First-principles data

Task: estimate the r²SCAN result for TaRu<sub>3</sub> (No. 221).
Answer: mean on site force constant (Ta) 151 N/m and mean on site force constant (Ru) 162 N/m